First-principles data

With HSE06 (relaxed in HSE06), we obtain for oxygen vacancy, amorphous InGaZnO4, 270 K/ps cooling (sample average) (remark: a learned potential made the glass; not checked against measurements; the RPA puts such levels lower in energy) a transition level below conduction band (+2/0, between each charge's most stable site) of -0.08 eV.

Calculations on interstitial O in amorphous In-Ga-Zn oxide (In:Ga:Zn = 2:3:1) (at a site where it rests at charge 0 as a peroxide ion, with O bonded to In at 2.12 Å, In at 2.19 Å, and O bonded to Ga at 2.00 Å, Ga at 2.03 Å) with HSE06 (relaxed in HSE06) (remark: a learned potential made the glass; not checked against measurements, and a related check on crystals missed; one site in one model) yield a transition level below conduction band (0/-1) of 0.94 eV, a transition level below conduction band (-1/-2) of 1.52 eV, a transition level above valence band (0/-2) of 1.61 eV, a transition level above valence band (0/-1) of 1.90 eV and a transition level above valence band (-1/-2) of 1.33 eV.

Calculations on interstitial O in amorphous In-Ga oxide (In:Ga = 1:2) (at a site where it rests at charge 0 as a peroxide ion, with O bonded to Ga at 2.00 Å, In at 2.27 Å, and O bonded to Ga at 1.91 Å, Ga at 2.02 Å) with HSE (remark: a learned potential made the glass; not checked against measurements, and a related check on crystals missed; a single hole may be bound too weakly; one site in one model) yield a transition level below conduction band (0/-1) of 1.12 eV, a transition level below conduction band (-1/-2) of 1.26 eV, a transition level above valence band (0/-1) of 1.91 eV and a transition level above valence band (-1/-2) of 1.77 eV.

Calculations on Cl on O's site in amorphous In-Ga-Zn oxide (In:Ga:Zn = 1:1:2) (at an O site originally bonded to Zn at 1.98 Å, In at 2.11 Å, Zn at 2.13 Å, In at 2.21 Å) with HISS (remark: a learned potential made the glass; not checked against measurements; one site in one model) yield a transition level below conduction band (+1/-1) of -1.32 eV.

With HSE06 (relaxed in HSE06), we obtain for N_O in a-Ga2O3 (O site, first coordination shell in the undefected structure: 3 Ga at 1.86, 1.89, 1.96 Å) (remark: a learned potential made the glass; not checked against measurements, and a related check on crystals missed; the RPA puts such levels lower in energy; one site in one model) a transition level below conduction band (+1/-1) of 1.80 eV.

With HSE, we obtain for oxygen vacancy in amorphous In–Zn–O (In:Zn = 1:2) (independent structural model 2 with 156 atoms) (remark: a learned potential made the glass; not checked against measurements; the RPA puts such levels lower in energy; corrected for the glass's own relaxation) a transition level below conduction band (+2/0, between each charge's most stable site) of -0.37 eV.

Calculations on the nitrogen-on-oxygen substitutional defect in amorphous indium-gallium-zinc oxide (In:Ga:Zn molar ratio of 2:1:1) (first shell of the O site before the defect is introduced: Ga at 1.79 Å, Zn at 1.93 Å, In at 2.08 Å) with HISS (remark: a learned potential made the glass; not checked against measurements, and a related check on crystals missed; one site in one model) yield a transition level below conduction band (+1/-1) of 0.66 eV and a transition level above valence band (+1/-1) of 2.59 eV.

With r²SCAN, we obtain for vacant O site in amorphous In–Ga–Zn oxide (In:Ga:Zn = 2:1:2) (independent structural model 1 with 161 atoms) (remark: a learned potential made the glass; not checked against measurements; the RPA puts such levels lower in energy) a transition level below conduction band (+2/0, between each charge's most stable site) of -0.64 eV.

With HSE06 (relaxed in HSE06), we obtain for a-In-Ga-Zn-O (In:Ga:Zn = 3:1:1) containing an H_i defect (independent structural model 4 with 168 atoms) (remark: a learned potential made the glass; not checked against measurements; the RPA puts such levels lower in energy) a transition level below conduction band (+1/-1, between each charge's most stable site, counting only the hydride at -1) of -1.03 eV and a transition level below conduction band (+1/-1, between each charge's most stable site) of -0.75 eV.

With r²SCAN, we obtain for interstitial O in amorphous Ga-Zn-O with an Ga/Zn atomic ratio of 2/1 (site of a peroxide dumbbell at defect charge 0, one O lying 1.90 Å from Ga and 2.15 and 2.31 Å from two Zn, its partner 2.01 and 2.04 Å from two Zn) (remark: a learned potential made the glass; not checked against measurements, and a related check on crystals missed; a single hole may be bound too weakly; one site in one model) a transition level below conduction band (0/-1) of 1.48 eV, a transition level below conduction band (-1/-2) of 1.27 eV, a transition level above valence band (0/-1) of 0.36 eV and a transition level above valence band (-1/-2) of 0.58 eV.

With HISS, we obtain for a hole-induced peroxide defect (self-trapped holes, net charge +2) in amorphous In-Ga-Zn oxide of atomic ratio In:Ga:Zn = 10:1:1 (within a few Å of an O site at EV, initially d(O–Zn) = 1.99 Å and d(O–In) = 2.00, 2.05 Å) (remark: a learned potential made the glass; not checked against measurements, and a related check on crystals missed; a single hole may be bound too weakly; one site in one model; includes a lasting rearrangement of the glass; a lower form of another sort isn't counted) a transition level below conduction band (+2/+1) of 1.27 eV and a transition level above valence band (+2/+1) of 1.73 eV.

Calculations on interstitial O in amorphous Ga-Zn-O with an Ga/Zn atomic ratio of 5/1 (at a site where it rests at charge 0 as a peroxide ion, with O bonded to Ga at 1.84 Å, and O bonded to Ga at 1.87 Å, Ga at 1.93 Å) with HSE06 (relaxed in HSE06) (remark: a learned potential made the glass; not checked against measurements, and a related check on crystals missed; one site in one model; a lower form of another sort isn't counted) yield a transition level below conduction band (0/-1) of 1.30 eV, a transition level below conduction band (-1/-2) of 2.06 eV, a transition level above valence band (0/-1) of 2.13 eV and a transition level above valence band (-1/-2) of 1.37 eV.